| Formula | Space group | Theory | Remark | Result |
|---|---|---|---|---|
| Y5Sr2As4 | P-3m1, #164 | DFT-r2SCAN | - | largest atomic moment 0.14 μB; magnetisation 0.01 T; size of the spin polarisation at Fermi level 12 %; lead of parallel spins over the best other order 115 meV per magnetic atom |
| Rh2Hf2LuSb3 | P3m1, #156 | DFT-r2SCAN | - | formation energy -1.01 eV/atom |
| LuZrO3F | P21 | DFT-r2SCAN | - | density 7.46 g/cm³; energy above competing phases 35 meV/atom; cohesive energy 7.15 eV/atom |
| LiH3SO5 | R3, #146 | a learned potential, harmonic, on a structure that the potential relaxed and DFT didn't | - | lowest optical phonon at Γ (negative if imaginary) by a learned potential 52 cm⁻¹; highest phonon at Γ without the LO shift by a learned potential 3021 cm⁻¹; lowest phonon among the waves that double the cell (negative if imaginary) by a learned potential 28 cm⁻¹; most imaginary phonon (negative, or 0 if there is none) by a learned potential 0 cm⁻¹; top of the phonon spectrum by a learned potential 3041 cm⁻¹; mean phonon frequency by a learned potential 859 cm⁻¹ |
| TaGaTe4 | Cmc21, #36 | HSE06+D3 | - | magnetic moment 0.00 μB/atom |
| AlLa3Br3 | Pm-3m, #221 | DFT-PBEsol | - | resistivity at 300 K 25.3 μΩ cm |
| InNbHf2 | P4/mmm, #123 | linear response in PBEsol | - | electron-phonon coupling λ 0.72 |
| HgZn3Se4 | I-42m | DFT-HSE06 | - | calculated band gap 1.62 eV |
| KAlSi | P63/mmc | r2SCAN+rVV10 | - | formation energy -0.10 eV/atom |
| 3R-MoSeS | - | r2SCAN+D4 | - | volume 19.3 Å³/atom |
| rutile TiO2 | - | a fit to the RPA's screening (on r2SCAN's bands) | - | inverse range of the screening 1.44 Å⁻¹ |
| LiTaOF4 | Pnma | G0W0 from r2SCAN | - | least direct gap by G0W0 from r2SCAN 7.24 eV; excess of the least direct gap over the band gap by G0W0 from r2SCAN 0.00 eV |
| NaKCl2 | I41/amd, #141 | DFT-HSE06 | - | calculated least direct gap 6.45 eV |
| YCo2B2 | I4/mmm | DFT-r2SCAN | - | magnetic moment 0.00 μB/atom |
| K3NaH4 | R-3m | DFT-HSE06 | - | calculated least direct gap 4.54 eV |
| Al7LiSi2N10 | P21, #4 | DFT-r2SCAN | or more | hole mass in the heaviest direction 50 mₑ |